Computed values

According to rev-vdW-DF2//r2SCAN+rVV10, the reaction [C11H19O2]* + HfCp(NMe2)3 → NMe2* + [C11H19O2]Hf(C5H5)(NMe2)2 (HfCp(NMe2)3 = (cyclopentadienyl)tris(dimethylamido)hafnium) at a full inhibitor layer of 2,2,6,6-tetramethyl-3,5-heptanedione (enol) (bound by Hthd + NH2* → C11H19O2* + NH3; 1.7 per nm²), less one molecule per cell, on amorphous Si$_{3}$N$_{4}$ surface with 4.3 NH$_{2}$ nm⁻² and 4.3 NH nm⁻² (surface cell area 1.16 nm²) (remark: not checked against measurements; from a constrained structure, not a true saddle; its edge-sharing tetrahedra may be unusually reactive; one patch of a glass that a learned potential made; the reference layer relaxed to a lower form; the slab has a lower form) has an apparent barrier (transition state vs. separated reactants) of 4.48 eV and an activation barrier relative to the adsorbed state of 5.31 eV.
According to rev-vdW-DF2//r2SCAN+rVV10, the reaction [C4H3S]* + Ru(EtCp)2 → EtCp* + [C4H3S]Ru(EtCp)* (Ru(EtCp)2 = bis(ethylcyclopentadienyl)ruthenium) at a full inhibitor layer of thiophene (bound by thiophene → C4H3S* + ½ H2; 3.9 per nm²), less one molecule per cell, on bare TiN(100) (1.78 nm² cell) (remark: not checked against measurements; from a constrained structure, not a true saddle) has an apparent barrier (transition state vs. separated reactants) of 2.85 eV and an activation barrier relative to the adsorbed state of 3.85 eV.